Computed values

Li2Zn4Co2Mn3TiO16 (P21) by r²SCAN+U -> shear modulus G 74 GPa, modulus of elasticity in tension 193 GPa
FeNiCs₂O₄ (#4) by r²SCAN+U -> shear modulus G 26 GPa, modulus of elasticity in tension 67 GPa
InSe (#84) by r²SCAN+rVV10 -> shear modulus G 8 GPa, modulus of elasticity in tension 20 GPa
Mg₂SiO₄ (#70) by r2SCAN -> shear modulus G 36 GPa, modulus of elasticity in tension 99 GPa; vs experiment: Mg2SiO4 (olivine, Pnma): shear modulus = 81 GPa (298 K); Mg2SiO4 (orthorhombic, Pnma): Young's modulus = 201 GPa (293 K, polycrystal average from single-crystal data)
Hg4Se3IF (P-43m) by r²SCAN+rVV10 -> shear modulus G 10 GPa, modulus of elasticity in tension 29 GPa
cubic BAs (F-43m) by r²SCAN+rVV10 -> shear modulus G 138 GPa, modulus of elasticity in tension 313 GPa; vs experiment: shear modulus = 128 GPa (zincblende, single crystal, averaged), Young's modulus = 388 GPa (cubic, single crystal)
Co₃La₂ (#64) by r2SCAN -> shear modulus G 15 GPa, modulus of elasticity in tension 41 GPa
RhTaO4 (I41md) by r2SCAN -> shear modulus G 94 GPa, modulus of elasticity in tension 250 GPa
FeMoO4 (I41md) by r²SCAN+U -> shear modulus G 95 GPa, modulus of elasticity in tension 247 GPa
NaAlC₂O₆ (#148) by r2SCAN -> shear modulus G 52 GPa, modulus of elasticity in tension 128 GPa
CoNbN2 (P63mc) by r2SCAN -> shear modulus G 80 GPa, modulus of elasticity in tension 215 GPa
BiSbO₂Se (#107) by r²SCAN+rVV10 -> shear modulus G 38 GPa, modulus of elasticity in tension 96 GPa
MnLiF₄ (#109) by r²SCAN+U -> shear modulus G 27 GPa, modulus of elasticity in tension 70 GPa
CoN2 (Pa-3) by r2SCAN -> shear modulus G 147 GPa, modulus of elasticity in tension 372 GPa
Al₂Fe (#70) by r2SCAN -> shear modulus G 56 GPa, modulus of elasticity in tension 146 GPa
CaSi₂B₂O₈ (#2) by r2SCAN -> shear modulus G 126 GPa, modulus of elasticity in tension 302 GPa; vs experiment: CaSi2B2O8 (danburite, Pnma): shear modulus = 64.2 GPa (single crystal, 298 K, isotropic aggregate value)